Within RS-DDH, a neutral Co antisite on the Ge site in åkermanite-type Ba2CoGe2O7 (24-atom simulation cell) is found to have a theoretical gap between filled and empty levels of 1.668 eV, a net spin moment of the cell of 11 μB and a largest spin moment on one atom of 3.023 μB.
Within r2SCAN+D3(BJ), a neutral Al vacancy (5-fold site) in tetragonal La2Zn4Al3Si (P-4m2, No. 115) (40-atom simulation cell) is found to have a density of states within about 0.4 eV of the Fermi level of 0.300 states/eV per atom.
HfTiRu (Cmcm) was studied in r2SCAN, where its mean distance from Ti to its 14 nearest neighbours equals 2.999 Å.
Within r2SCAN, a neutral Pd vacancy in tetragonal WPdNi6 (P4/mmm, No. 123) (32-site supercell, all Δμ = 0 relative to the elemental phases) (remark: doubtful: the reference from which the result counts may be unsound) is found to have a defect formation energy of 1.52 eV.
Within SOGGA, a (100) film of RhAs (about 11 Å thick, with P for the outermost As) is found to have a density of states within about 0.2 eV of the Fermi level of 0.538 states/eV per atom.
Within HSE03, the (100) surface of Mg3Zn2 (Immm) (8.8 Å film) is found to have a work function of 4.00 eV.
Within PET-OMAD-S+D3(BJ) (machine-learned potential), the (11-20) face of rhombohedral ZnAlAsS (R3m, No. 160) (9.8-Å-thick slab) is found to have a surface energy of 0.88 J/m².
Mo substituting for Ti in hexagonal Ti3IrPdIn3 (P-6, No. 174) (substituted fraction x = 1/9) was studied in vdW-DF2, where its density of states within about 0.4 eV of the Fermi level equals 0.738 states/eV per atom.
A neutral Cu interstitial defect in trigonal NbWSi3C5 (P3m1, No. 156) (40-site supercell, all Δμ = 0 relative to the elemental phases) was studied in r2SCAN+SOC (remark: doubtful: it includes the strain energy of another functional's geometry), where its defect formation energy equals 1.11 eV.
Within HSE06, Ta substituting for Hf in CaHfIr (P4/nmm) (1 in 8) (remark: doubtful: it includes the strain energy of another functional's geometry) is found to have a substitution energy of 0.51 eV.
Within PBEsol, a neutral Al vacancy (site 3 of 3) in La2Pt3Al4Sn (P-4m2) (30-atom cell, from the pure elements) is found to have a defect formation energy of 1.06 eV.
orthorhombic Cs3RbPt2Bi4 (Amm2, No. 38) was studied in GW (G0W0@r2SCAN), where its theoretical band gap equals 0.87 eV.